isolated neutral Cd–Bi atom pair, zero of energy at infinitely separated atoms, lowest electronic state obtained by scalar-relativistic ωB97M-V (remark: not checked against measurements) => pair potential V(r) at r = 0.4 Å 8717.9 eV, pair potential V(r) at r = 0.45 Å 6113.4 eV, pair potential V(r) at r = 0.5 Å 4439.2 eV, pair potential V(r) at r = 0.6 Å 2509.1 eV, pair potential V(r) at r = 0.7 Å 1460.2 eV, pair potential V(r) at r = 0.8 Å 875.5 eV
isolated neutral La–W atom pair, zero of energy at infinitely separated atoms, lowest electronic state obtained by scalar-relativistic ωB97M-V (remark: not checked against measurements; lacks spin-orbit coupling, which matters here) => pair potential V(r) at r = 1.1 Å 193.2 eV, pair potential V(r) at r = 1.2 Å 122.2 eV, pair potential V(r) at r = 1.3 Å 77.06 eV, pair potential V(r) at r = 1.4 Å 47.50 eV, pair potential V(r) at r = 1.5 Å 28.39 eV, pair potential V(r) at r = 1.6 Å 16.12 eV
isolated neutral Sc–Pt atom pair, zero of energy at infinitely separated atoms, lowest electronic state obtained by scalar-relativistic Hartree-Fock (remark: not checked against measurements; lacks spin-orbit coupling, which matters here) => pair potential V(r) at r = 1 Å 146.8 eV, pair potential V(r) at r = 1.1 Å 91.26 eV, pair potential V(r) at r = 1.2 Å 56.89 eV, pair potential V(r) at r = 1.3 Å 35.34 eV, pair potential V(r) at r = 1.4 Å 21.59 eV, pair potential V(r) at r = 1.5 Å 12.97 eV
isolated neutral I–Os atom pair, zero of energy at infinitely separated atoms, lowest electronic state obtained by scalar-relativistic PBE0 (remark: not checked against measurements; lacks spin-orbit coupling, which matters here) => pair potential V(r) at r = 1.2 Å 134.8 eV, pair potential V(r) at r = 1.3 Å 87.77 eV, pair potential V(r) at r = 1.4 Å 56.59 eV, pair potential V(r) at r = 1.5 Å 35.98 eV, pair potential V(r) at r = 1.6 Å 22.40 eV, pair potential V(r) at r = 1.8 Å 7.105 eV